Computed values

junction between Zn0.9375Cd0.0625S0.375Se0.625 and GaAs on GaAs(110) by HSE06 + spin-orbit coupling (remark: this method failed a lab check: barrier for electrons) -> conduction-band edge of GaAs above that of Zn0.9375Cd0.0625S0.375Se0.625 0.031 eV
β-Al1.5In0.5O3/β-Al0.75In0.5Ga0.75O3 on β-Al0.75In0.5Ga0.75O3(010) by a dielectric-dependent hybrid + spin-orbit coupling -> conduction-band edge of β-Al0.75In0.5Ga0.75O3 above that of β-Al1.5In0.5O3 -0.788 eV, calculated Eg(β-Al1.5In0.5O3) 5.982 eV, calculated Eg(β-Al0.75In0.5Ga0.75O3) 4.952 eV
junction between ZnxCd1−xTe (x = 0.9375) and HgxMg1−xSe (x = 0.3125) on ZnTe(001) by HSE06 + spin-orbit coupling -> conduction-band edge of Hg0.3125Mg0.6875Se above that of Zn0.9375Cd0.0625Te -1.022 eV, valence-band edge of Zn0.9375Cd0.0625Te above that of Hg0.3125Mg0.6875Se 0.968 eV, calculated Eg(Zn0.9375Cd0.0625Te) 1.915 eV, calculated Eg(Hg0.3125Mg0.6875Se) 1.861 eV
In0.3125Al0.6875As0.5625P0.4375/In0.5625Al0.4375P on GaAs(001) by HSE06 + spin-orbit coupling -> conduction-band edge of In0.5625Al0.4375P above that of In0.3125Al0.6875As0.5625P0.4375 0.041 eV, valence-band edge of In0.3125Al0.6875As0.5625P0.4375 above that of In0.5625Al0.4375P 0.212 eV, calculated Eg(In0.3125Al0.6875As0.5625P0.4375) 1.949 eV, calculated Eg(In0.5625Al0.4375P) 2.203 eV
junction between CdS1−xTex (x = 0.5625) and GaSb on GaSb(110) by HSE06 + spin-orbit coupling (remark: this method failed a lab check: barrier for electrons) -> conduction-band edge of GaSb above that of CdS0.4375Te0.5625 0.342 eV
junction between AlxGa1−xSb (x = 0.75) and In0.4375Ga0.5625As0.125Sb0.875 on GaSb(001) by HSE06 + spin-orbit coupling -> conduction-band edge of In0.4375Ga0.5625As0.125Sb0.875 above that of Al0.75Ga0.25Sb -0.714 eV, valence-band edge of Al0.75Ga0.25Sb above that of In0.4375Ga0.5625As0.125Sb0.875 -0.370 eV, calculated Eg(Al0.75Ga0.25Sb) 1.350 eV, calculated Eg(In0.4375Ga0.5625As0.125Sb0.875) 0.266 eV
junction between KNbO3 and KxAg1−xTaO3 (x = 0.5) on SrTiO3(001) by a dielectric-dependent hybrid + spin-orbit coupling (remark: this method failed a lab check: barrier for electrons) -> conduction-band edge of K0.5Ag0.5TaO3 above that of KNbO3 0.795 eV
junction between HgxCd1−xSe (x = 0.1875) and MgS1−xTex (x = 0.6875) on Hg0.1875Cd0.8125Se(001) by HSE06 + spin-orbit coupling -> conduction-band edge of MgS0.3125Te0.6875 above that of Hg0.1875Cd0.8125Se 1.736 eV, valence-band edge of Hg0.1875Cd0.8125Se above that of MgS0.3125Te0.6875 -0.055 eV, calculated Eg(Hg0.1875Cd0.8125Se) 1.040 eV, calculated Eg(MgS0.3125Te0.6875) 2.721 eV